Computed values

Mn-Cu compound Mn3Cu5 (space group P2/m), at the lattice parameters of Mn3Pd5; HSE06; computed band gap 0.0 eV
In7GaSe4S4 (space group P3m1), +1.5% uniaxial strain along [0001], other dimensions held; BEEF-vdW; computed band gap 0.8 eV
sodium strontium antimonide (NaSrSb) (space group P63/mmc), +1% axial strain in the [1-100] direction; rSCAN; computed band gap 0.2 eV
PdO2F2 (space group P-1); B3PW91; computed band gap 2.5 eV
yttrium cobalt arsenide (Y3Co4As4) (space group Immm); optB86b-vdW; computed band gap 0.0 eV
Sb4Ta2O11 (space group P-1), -1.5% biaxial strain in the (001) plane; SCAN; computed band gap 2.9 eV
Ti7Mo6 (space group R-3m), +0.75% biaxial strain in the (0001) plane; PBEsol; computed band gap 0.0 eV
Sn2SeTe (space group Cm), +1% axial strain in the [100] direction; HSE06; computed band gap 0.6 eV
CsLaGe2O6 (space group P4/mmm); r²SCAN (remark: doubtful: the gap is so narrow that the bands may be crossed or inverted); computed band gap 0.1 eV
hafnium chloride (HfCl2) (space group Fmm2), at the lattice parameters of TiCl2; HSE06+D3; computed band gap 1.2 eV
Ti-Ta compound TiTa15 (space group Pm-3m); HSE06; computed band gap 0.0 eV
Pt-Ag compound PtAg3 (space group Pm-3m); HSE06; computed band gap 0.0 eV